Simulation summary

Crystal & Symmetry & Case & Theory & Remark & Result \\
\hline
MnNi2 & - & (001) film, about 11 Å thick ({100} on the underlying cubic axes), with Fe for the outermost Mn & PBEsol+DMFT & - & largest screened d-shell local moment in the paramagnetic phase 3.383 Bohr magnetons; maximum equal-time d-shell moment 3.574 Bohr magnetons \\
La$_2$AuGe & #123 & (110)-oriented surface, 10.3 Å thick & BEEF-vdW & doubtful & density of states N(E) averaged over approximately E$_F$ ± 0.2 eV 0.787 states/eV per atom \\
Ir$_2$Rh$_3$ & #11 & - & DFT-HSE06 & - & theoretical band gap 0.00 eV \\
SrCa$_2$P$_2$ & #164 & - & DFT-r2SCAN & - & theoretical band gap 1.98 eV \\
Mg$_{14}$MnGa & #187 & neutral antisite gallium on the magnesium sublattice (next to 1 Ga, 10 Mg and 1 Mn), periodic cell with 48 atoms & SCAN & doubtful & total magnetic moment per cell 12.11 Bohr magnetons \\
MgTi$_2$Mo & #123 & (110)-oriented surface, 4.5 Å thick & DFT-r2SCAN & - & electron work function 4.11 eV \\
Ca3Ag2 & P4/mbm & (100) surface, 12.0 Å film & DFT-HSE06 & doubtful: it includes the strain energy of another functional's geometry & surface energy σ 0.64 J/m2 \\
MnGaSn & #139 & (001)-oriented surface, 18.3 Å thick & DFT-r2SCAN & doubtful & electron work function 4.75 eV \\
Ba$_8$Sb$_5$Te & #82 & neutral antisite tellurium on the antimony sublattice (site 1 of 2), periodic cell with 28 atoms & DFT-r2SCAN & - & average outward movement of the atoms coordinating the defect site 0.041 Å; maximum host-atom displacement 0.059 Å \\
cubic Laves phase TiCo$_2$ & - & substitutional sodium on the titanium site, sublattice concentration 1/8 & DFT-PBEsol & - & density of states N(E) averaged over approximately E$_F$ ± 0.4 eV 1.351 states/eV per atom \\
Ba2InGa7 & P-4m2 & - & DFT-r2SCAN & - & unit cell dimension a 4.631 Å; c-axis length 10.88 Å \\
Na$_2$CdSiSe$_4$ & #121 & (100)-oriented surface, 11.2 Å thick & HISS & - & electron affinity 3.45 eV \\